DFT results

We ran r²SCAN+rVV10 on tetragonal CsPb2Cl5 (I4/mcm) and found that its net magnetization is 0.00 μ_B/atom. We ran r2SCAN on Nd6InSi2 (Immm) (remark: 4f moments left out; the magnetic order is undecided) and found that its net magnetization is 0.05 μ_B/atom. We ran r²SCANh on Zn8GaO14B2H3 (C2, no. 5) and found that its net magnetization is 0.00 μ_B/atom. We ran HSE06 on BiSc3B4O12 (R32, no. 155) and found that its net magnetization is 0.00 μ_B/atom. We ran r2SCAN on Ir2Ta2Sr (I4/mmm, no. 139) and found that its net magnetization is 0.00 μ_B/atom. When FeY3Ge3 (C2/m, no. 12) is calculated with r2SCAN, the net magnetization is 0.00 μ_B/atom. We ran r2SCAN on Mo4N3 (Imm2, no. 44) and found that its net magnetization is 0.00 μ_B/atom. We ran r²SCAN+U on Mo2VO6 (Pmn21, no. 31) and found that its net magnetization is 0.56 μ_B/atom. When orthorhombic vanadium hemicarbide is calculated with LDA, the net magnetization is 0.00 μ_B/atom. When TiPd5Si (P4/mmm) is calculated with r2SCAN (remark: the magnetic order is undecided), the net magnetization is 0.00 μ_B/atom. We ran r²SCAN+U+rVV10 on α-Cu3V2O8 (P-1) and found that its net magnetization is 0.00 μ_B/atom. We ran r2SCAN on BaCs4I6 (R-3c, no. 167) and found that its net magnetization is 0.00 μ_B/atom. When cubic niobium stannide is calculated with r2SCAN (remark: the magnetic order is undecided), the net magnetization is 0.13 μ_B/atom. When ordered SnSe0.75S0.25 (R3m, no. 160) is calculated with HSE06, the net magnetization is 0.00 μ_B/atom. When CuBiS (P1, no. 1) is calculated with r2SCAN, the net magnetization is 0.00 μ_B/atom. We ran r2SCAN on ZnNi2Gd2 (Immm, no. 71) and found that its net magnetization is 0.00 μ_B/atom. We ran r²SCANh on Zn11GeMo12O48 (C2, no. 5) and found that its net magnetization is 0.00 μ_B/atom. When AlRh23Nb8 (P4/mmm, no. 123) is calculated with r2SCAN, the net magnetization is 0.00 μ_B/atom. We ran r2SCAN on AgPd (P4/nmm, no. 129) and found that its net magnetization is 0.00 μ_B/atom. When CoMoTi4 (Cmmm, no. 65) is calculated with PBEsol, the net magnetization is 0.00 μ_B/atom. When wurtzite-stannite SnHgAg2Se4 is calculated with PBEsol, the net magnetization is 0.00 μ_B/atom. When Zn4Cd4Mg7PbS16 (I-4, no. 82) is calculated with r²SCANh, the net magnetization is 0.00 μ_B/atom. We ran r2SCAN on VNbBa2O6 (I4/mmm, no. 139) and found that its net magnetization is 0.00 μ_B/atom. We ran r2SCAN on Ru4Ca3Ge4 (I-43m, no. 217) and found that its net magnetization is 0.00 μ_B/atom.